Calculated properties

We ran PBE on quartz-type GeO2 and found that its energy relative to the rutile structure is -2.25 meV/atom.